Calculated properties

cubic Hf6CuAu in Pm-3, No. 200; DFT (r2SCAN); density: 13.98 g/cm³; energy relative to competing phases: 127 meV atom⁻¹; E_coh: 5.79 eV/atom; density of states at the Fermi level: 0.94 per eV per atom
trigonal Y2Mn6O9 in P-31m, No. 162, u: 6.2, double counting: following, kelvin: 600; PBEsol+DMFT at 600 K with U = 6.2 eV; spectral weight on magnetic ions normalised to the total at the poorer edge of the DMFT energy gap, assigned 0 if there is no gap or a broad band sets it: 0.0 %
xenotime-type LuAsO4; hybrid DFT (HSE06); calculated minimum direct energy gap: 5.95 eV
trigonal AgYSe2 in P-3m1, No. 164; r²SCAN+rVV10; net magnetization: 0.0 μB/atom
rhombohedral V2B2C in R-3m, No. 166, compare: mixture; DFT (PBEsol); PBEsol equilibrium volume: 8.13 Å³ per atom; PBEsol formation enthalpy ΔH_f at 0 K: -0.650 eV/atom
triclinic SiI2 in P-1, No. 2; r²SCAN+D4; crystal lattice energy: 117.4 kJ/mol
tetragonal Pt5In6 in P4/mmm, No. 123; DFT (PBE); volume: 19 Å³ per atom
NdRu2B2 in Fddd, no spin; DFT (PBE); volume: 15 Å³ per atom